Simulation summary

crystal; space group; case; functional; remark; substitutional energy [eV]
Sr5Ga2Al3Sn; P-6m2; Si substituting for Ga, 1 in 6; hybrid DFT (HSE06); doubtful: it includes the strain energy of another functional's geometry; 0.0
Mn2IrN; P-6m2; Zn substituting for Mn, 1 in 18; DFT (r2SCAN); doubtful: the cells may be in different spin or electronic states, so their differences needn't come from the stated change; -6.4
Cd2HgSeTe2; C2, no. 5; P substituting for Te (P_Te), 1 in 8; DFT (LDA); doubtful: it includes the strain energy of another functional's geometry; 1.1
AuCu2GaTe4; I-42m, no. 121; Si substituting for Ga (Si_Ga), 1 in 4; DFT (LDA); doubtful: it includes the strain energy of another functional's geometry; 0.6